Calculated properties

Compound; Symmetry; Case; Method; E_vac − EF [eV]
Ni₅AlSi; P4/mmm, tetragonal; (312)-oriented surface; r²SCAN; 4.6
XA-type Fe₂CoSi; -; (210)-oriented surface; r²SCAN; 4.3